According to r2SCAN meta-GGA, TiAl3-type VPd3 has a crystal elongation from the Wulff construction of 1, a flatness of the equilibrium crystal shape of 1.02, a ⟨γ⟩_Wulff of 1.78 J/m^2, a formation energy of a 5-nanometer particle of -0.072 eV atom⁻¹, a Wulff shape sphericity Ψ of 0.94 and a relative area of the {001} form in the equilibrium morphology of 1.4 %.
According to r²SCAN+rVV10, the (001) surface of Ta4MoS10 (space group Cmcm) has a work function of 6.04 eV.
At the r²SCAN, harmonic level, monoclinic Cd2Ti3O8 (space group C2/m) shows a minimum optical phonon frequency at q = 0 (r2SCAN, imaginary given as negative) of 72 cm^-1, a highest Γ-point phonon frequency without LO-TO splitting (r2SCAN) of 701 cm^-1, a softest cell-doubling zone-boundary phonon in r2SCAN (imaginary frequencies given as negative) of 48 cm^-1, a most negative vibrational frequency with the r2SCAN meta-GGA (0 if all frequencies are real) of 0 cm^-1, a maximum phonon frequency (r2SCAN) of 734 cm^-1 and a mode-averaged phonon frequency ω_avg from the r2SCAN meta-GGA of 351 cm^-1.
According to r2SCAN meta-GGA, orthorhombic La2Sc2O5 (space group Imma) has a crystal density of 5.68 g/cm³, an energy relative to competing phases of 88 meV per atom, a cohesive energy per atom of 6.81 eV atom⁻¹ and an electronic DOS g(EF) of 0.04 per eV per atom.
According to r2SCAN meta-GGA, B in dilute solid solution in monoclinic TaNb2C3 (space group C2/m) has a ΔH_sol(B on C site) of 0.01 eV, a heat of solution of boron on the carbon sublattice at the solubility limit of 0.60 eV and a relaxation volume of B on the C site of 1.8 Å³.
At the r2SCAN meta-GGA level, the (10-2) surface of monoclinic Ag2Mo2O7 (space group P21/c) shows a γ_surf of 0.36 J/m^2.
At the DFT (PBEsol) level, cubic Ni16Ti7SbO32 (space group P-43m) shows an average volume per atom of 10.2 Å³ per atom.
According to r2SCAN meta-GGA, rhombohedral Sc3VO6 (space group R-3) has an average volume per atom of 11.5 Å³ per atom.